Simulation summary

Calculations on CdCsF₆NiRb (F4̄3m, cubic) with hybrid DFT (HSE06) (remark: not the ground state; doubtful: two programs disagree under PBEsol) yield a calculated VBM–CBM gap of 5.48 eV.
Calculations on Ir₃Rh₅Sn₄ (Pm, monoclinic) with PET-MAD-S 1.6 (machine-learned potential) yield a volume of 15.8 Å^3/atom.
Calculations on Zn_Sr (q = 0) in SrY₃Zn₄ (P4/mmm, tetragonal) (32 atoms per supercell) with DFT (r2SCAN) yield a mean outward relaxation of the nearest neighbours around the defect of -0.159 angstrom and a maximum host-atom displacement of 0.178 angstrom.
Calculations on Hf_Ti (next to 4 Co, 6 Ti and 4 W) in Co₃Ti₄W (P4/mmm, tetragonal) (1 of 16 replaced) with hybrid DFT (HSE06) yield a substitutional energy of 0.52 eV.